DFT results

Ta2CrS5Se (Cm); r2SCAN; net magnetic moment 0.2 μB per atom
Co3Pd (Pm-3m), (111) surface, 8.3 Å film; AM05 (remark: doubtful: it includes the strain energy of another functional's geometry); surface energy 2.3 J/m²
Ag3VSe4 (Pmn21); HSE06; computed widest gap near the Fermi level 1.082 eV; computed gap between filled and empty levels 1.082 eV
As1 Ga1 In1 N1 (R3m), (11-20)-oriented surface, 9.3 Å film; LDA; computed smallest direct gap 0.202 eV
Ga2 Ge3 N8 Zn3 (P-4), Sb-for-Ge substitution (site 1 of 2), 8.33% Sb; r2SCAN; computed widest gap near the Fermi level 1.550 eV; computed gap between filled and empty levels 0.000 eV
Cs1 I6 Nb1 Rb1 (F-43m); PBEsol+DMFT; largest lasting moment of a d shell in the paramagnet 0.991 μB; largest instantaneous moment of a d shell 1.753 μB
Cu2 Sm1 Sn2 (P4/nmm), (100)-oriented surface, 4.4 Å film; PBEsol; surface energy 1.0 J/m²
Ti2Ge (P-62m), (10-10) surface, 6.0 Å film; LDA; density of states within about 0.2 eV of the Fermi level 1.770 states/eV per atom
Ag2 S2 Se1 Sn1 (Cmc2_1); revTPSS (remark: doubtful: it includes the strain energy of another functional's geometry); formation energy -0.2 eV per atom
Al12 Nb3 Ti1 (Im-3m); r2SCAN; density 4.326 g/cm³; mean distance to the nearest neighbour 2.791 Å; lattice constant a 7.933 Å; mean distance from Ti to its 12 nearest neighbours 2.788 Å; mean distance from Nb to its 12 nearest neighbours 2.810 Å
Sr3Au2Sn4 (C2/m); PBEsol; volume 28 Å³ per atom
HgZn4Te5 (I-4m2), (100) surface, 6.5 Å film; r2SCAN; surface energy 0.3 J/m²
orthorhombic tungsten diphosphide, Sc-for-W substitution, 1 in 12; r2SCAN; lattice constant a 3.213 Å; lattice constant b 11.22 Å; lattice constant c 4.995 Å; mean distance from the doped site to its 7 nearest neighbours 2.580 Å; change in volume per atom 1.475 %
B1 Ga4 In2 P7 (Cm), Si-for-In substitution (site 2 of 2), 1 in 4; HSE06; computed widest gap near the Fermi level 1.403 eV; computed gap between filled and empty levels 0.000 eV
Ag2 Ba1 Se4 V1 (I222); PBEsol; volume 25 Å³ per atom
Bi2 Mg1 O4 (C2/m), As-for-O substitution (next to 1 Bi and 2 Mg), 1 in 16; PBEsol; net spin moment of the cell 1 μB; largest spin moment on one atom 0.389 μB
Au2 Bi2 In1 Sb1, (11-20)-oriented film, about 9 Å thick (on the ordered crystal's own axes); HSE06 (remark: doubtful); density of states within about 0.2 eV of the Fermi level 0.398 states/eV per atom
F6 Ra1 Sr2 (I4/mmm), neutral H at an interstitial site, 36-atom cell, from the pure elements; PBEsol; formation energy 2.3 eV
Mg1 Pb2 Sn1 Te4 (P2/m), Al-for-Pb substitution (site 1 of 2), 1 in 8; PBEsol (remark: doubtful); net spin moment of the cell 0.291 μB; largest spin moment on one atom 0.062 μB
orthorhombic platinum silicide, (110)-oriented surface, 9.1 Å film; PBEsol; work function 4.9 eV [observed: PtSi (Pnma): work function = 5.4 eV (300 K)]
Hf1 Mg1 Pt2 Sr1 (I-4m2), (100)-oriented surface, 4.3 Å film; r²SCAN+SOC (remark: doubtful: it includes the strain energy of another functional's geometry); surface energy 1.2 J/m²
S1 Sc5 Se4 (Immm), (010)-oriented surface, 8.0 Å film; r2SCAN; work function 2.8 eV
N1 Nb1 Ta1 Zr1 (P4/nmm); r2SCAN; density of states within about 0.4 eV of the Fermi level 0.636 states/eV per atom; energy of mixing from ZrNb2N and ZrTa2N in the P4/nmm structure -1.551 meV/atom
HfTaS2Se2 (C2/m), P substituting for S, 1 in 12; rVV10; density of states within about 0.4 eV of the Fermi level 0.374 states/eV per atom